{"formula": "bare amorphous HfO₂ surface", "case": "reaction Hf(hfac)2* + Hhfac(g) → Hf(hfac)3* + H* (on O) at a top Hf atom (originally bonded to 5 O), 1.19 nm² slab cell", "xc": "HSE06-D3(BJ)//r2SCAN+rVV10", "remark": "not checked against measurements; a state may be metastable; crowded by its periodic images; one patch of a glass that a learned potential made", "reaction energy of the ligand uptake step [eV]": -1.25}
{"formula": "amorphous SiO2 with 4.1 F per nm²", "case": "reaction Si* + F* + H(Me2amd)(g) → Si(Me2amd)* + HF(g) (Me2amd = N,N'-dimethylacetamidinate) at a top Si atom (originally bonded to 3 O and 1 F), 1.45 nm² cell", "xc": "r2SCAN+rVV10", "remark": "not checked against measurements; a state may be metastable; one patch of a glass that a learned potential made", "reaction energy of the ligand uptake step [eV]": 0.53}
{"formula": "β-ZrF₄(100) slab", "case": "reaction Zr(CH3)* + F* + Al(CH3)3(g) → Zr(CH3)2* + AlF(CH3)2(g) at a top Zr atom (originally bonded to 6 F), 1.54 nm² slab cell", "xc": "ωB97M-V//r2SCAN+rVV10", "remark": "not checked against measurements", "reaction energy of the ligand uptake step [eV]": 0.41}
{"formula": "bare (010) face of beta-phase Ga₂O₃", "case": "reaction Ga(OCH3)* + CH3OH(g) → Ga(OCH3)2* + H* (on O) at a top Ga atom (originally bonded to 3 O), 1.37 nm² slab cell", "xc": "ωB97M-V//r2SCAN+rVV10", "remark": "not checked against measurements; the surface is metastable, as it has a lower form", "reaction energy of the ligand uptake step [eV]": -2.81}
{"formula": "(010) YF₃", "case": "reaction Y(acac)2* + F* + Sn(acac)2(g) → Y(acac)3* + SnF(acac)(g) at a top Y atom (originally bonded to 8 F), 1.66 nm² slab cell", "xc": "RPBE//r2SCAN+rVV10", "remark": "not checked against measurements; a state may be metastable", "reaction energy of the ligand uptake step [eV]": 1.44}
{"formula": "(011̄2) InF₃", "case": "reaction In* + F* + Hacac(g) → In(acac)* + HF(g) at a top In atom (originally bonded to 6 F), 1.17 nm² slab cell", "xc": "RPBE//r2SCAN+rVV10", "remark": "not checked against measurements", "reaction energy of the ligand uptake step [eV]": 0.37}
{"formula": "MgF2(110)", "case": "reaction Mg* + F* + H2(g) → MgH* + HF(g) at a top Mg atom (originally bonded to 5 F), 1.58 nm² cell", "xc": "RPBE//r2SCAN+rVV10", "remark": "not checked against measurements; a state may be metastable", "reaction energy of the ligand uptake step [eV]": 2.17}
{"formula": "β-PbF₂(111) slab", "case": "reaction Pb* + F* + Si(CH3)3(OCH3)(g) → Pb(OCH3)* + SiF(CH3)3(g) at a top Pb atom (originally bonded to 7 F), 1.35 nm² slab cell", "xc": "HSE06-D3(BJ)//r2SCAN+rVV10", "remark": "not checked against measurements", "reaction energy of the ligand uptake step [eV]": 0.34}
{"formula": "(101̄4) MgCl₂", "case": "reaction Mg* + pyridine(g) → Mg(py)* (py = pyridine) at a top Mg atom (originally bonded to 5 Cl), 1.56 nm² slab cell", "xc": "rev-vdW-DF2//r2SCAN+rVV10", "remark": "not checked against measurements", "reaction energy of the ligand uptake step [eV]": -1.17}
{"formula": "clean anatase TiO₂ (101) slab", "case": "reaction Ti* + Hacac(g) → Ti(acac)* + H* (on O) at a top Ti atom (originally bonded to 5 O), 1.55 nm² slab cell", "xc": "r2SCAN+rVV10", "remark": "not checked against measurements", "reaction energy of the ligand uptake step [eV]": -1.53}
{"formula": "(101̄4) NiCl₂", "case": "reaction Ni* + NH3(g) → Ni(NH3)* at a top Ni atom (originally bonded to 5 Cl), 1.44 nm² slab cell", "xc": "HSE06-D3(BJ)//r2SCAN+rVV10", "remark": "not checked against measurements", "reaction energy of the ligand uptake step [eV]": -1.18}
{"formula": "fluorinated α-Al2O3(0001), with 15.3 F per nm²", "case": "reaction Al(CH3)2* + F* + Al(CH3)3(g) → Al(CH3)3* + AlF(CH3)2(g) at a top Al atom (originally bonded to 3 O and 3 F), 1.37 nm² cell", "xc": "HSE06-D3(BJ)//r2SCAN+rVV10", "remark": "not checked against measurements", "reaction energy of the ligand uptake step [eV]": 1.53}
{"formula": "amorphous form of AlF₃", "case": "reaction Al* + F* + Zn(C2H5)2(g) → Al(C2H5)* + ZnF(C2H5)(g) at a top Al atom (originally bonded to 5 F), 1.39 nm² slab cell", "xc": "ωB97M-V//r2SCAN+rVV10", "remark": "not checked against measurements; one site of one small amorphous model", "reaction energy of the ligand uptake step [eV]": 0.65}
{"formula": "β-ZrF₄(100) slab", "case": "reaction Zr* + F* + SiCl4(g) → ZrCl* + SiFCl3(g) at a top Zr atom (originally bonded to 6 F), 1.54 nm² slab cell", "xc": "r2SCAN+rVV10", "remark": "not checked against measurements", "reaction energy of the ligand uptake step [eV]": -0.29}
{"formula": "CuI(110)", "case": "reaction Cu(CO)* + CO(g) → Cu(CO)2* at a top Cu atom (originally bonded to 3 I), 1.52 nm² cell", "xc": "RPBE//r2SCAN+rVV10", "remark": "not checked against measurements; a state may be metastable; includes a rearrangement of the surface", "reaction energy of the ligand uptake step [eV]": 0.12}
{"formula": "(111) SrF₂", "case": "reaction Sr* + F* + Hacnac(g) → Sr(acnac)* + HF(g) (acnac = 4-iminopent-2-en-2-olate) at a top Sr atom (originally bonded to 7 F), 1.29 nm² slab cell", "xc": "ωB97M-V//r2SCAN+rVV10", "remark": "not checked against measurements", "reaction energy of the ligand uptake step [eV]": 0.85}
{"formula": "amorphous form of HfF₄", "case": "reaction Hf* + F* + HBr(g) → HfBr* + HF(g) at a top Hf atom (originally bonded to 6 F), 1.39 nm² slab cell", "xc": "HSE06-D3(BJ)//r2SCAN+rVV10", "remark": "not checked against measurements; one site of one small amorphous model", "reaction energy of the ligand uptake step [eV]": 0.06}
{"formula": "GaF3(01-12) at its fivefold site", "case": "reaction Ga* + TMEDA(g) → Ga(TMEDA)* (TMEDA = tetramethylethylenediamine) at a top Ga atom (originally bonded to 5 F), 2.01 nm² cell", "xc": "rev-vdW-DF2//r2SCAN+rVV10", "remark": "not checked against measurements", "reaction energy of the ligand uptake step [eV]": -2.76}
{"formula": "fluorinated monoclinic ZrO2(-111), with 18.0 F per nm²", "case": "reaction Zr* + F* + HCOOH(g) → Zr(HCOO)* + HF(g) at a top Zr atom (originally bonded to already come out onto the surface, 6.4 Å from its site, and has 6 F), in a rebuilt form of the surface, 1.33 nm² cell", "xc": "r2SCAN+rVV10", "remark": "not checked against measurements; includes a rearrangement of the surface; the surface has many rebuilt forms, and lower ones may exist; the surface is metastable, as it has a lower form", "reaction energy of the ligand uptake step [eV]": -0.46}
{"formula": "fluorinated In₂O₃(111) surface of the bixbyite phase at a F coverage of 3.4 nm⁻²", "case": "reaction In(C2H5)2* + F* + Zn(C2H5)2(g) → In(C2H5)3* + ZnF(C2H5)(g) at a top In atom (originally bonded to 3 O and 3 F), 1.78 nm² slab cell", "xc": "HSE06-D3(BJ)//r2SCAN+rVV10", "remark": "not checked against measurements; a state may be metastable", "reaction energy of the ligand uptake step [eV]": 1.13}
{"formula": "(101̄4) CoCl₂", "case": "reaction Co* + CO(g) → Co(CO)* at a top Co atom (originally bonded to 5 Cl), 1.49 nm² slab cell", "xc": "HSE06-D3(BJ)//r2SCAN+rVV10", "remark": "not checked against measurements; another spin state is close in energy", "reaction energy of the ligand uptake step [eV]": -0.41}
{"formula": "(111) CaF₂", "case": "reaction Ca* + NH3(g) → Ca(NH3)* at a top Ca atom (originally bonded to 7 F), 1.52 nm² slab cell", "xc": "ωB97M-V//r2SCAN+rVV10", "remark": "not checked against measurements", "reaction energy of the ligand uptake step [eV]": -0.61}
{"formula": "LaCl3(10-10)", "case": "reaction La(CH3)* + Cl* + CH4(g) → La(CH3)2* + HCl(g) at a top La atom (originally bonded to 8 Cl), 1.96 nm² cell", "xc": "HSE06-D3(BJ)//r2SCAN+rVV10", "remark": "not checked against measurements", "reaction energy of the ligand uptake step [eV]": 3.03}
{"formula": "fluorinated monoclinic ZrO₂(1̄11) surface at a F coverage of 18.0 nm⁻²", "case": "reaction Zr(acac)3* + F* + Sn(acac)2(g) → Zr(acac)4* + SnF(acac)(g) at a top Zr atom (originally bonded to already come out onto the surface, 6.4 Å from its site, and has 6 F), rebuilt surface, 1.33 nm² simulation cell", "xc": "rev-vdW-DF2//r2SCAN+rVV10", "remark": "not checked against measurements; a state may be metastable; crowded by its periodic images; includes a rearrangement of the surface; the surface has many rebuilt forms, and lower ones may exist; the surface is metastable, as it has a lower form", "reaction energy of the ligand uptake step [eV]": 0.46}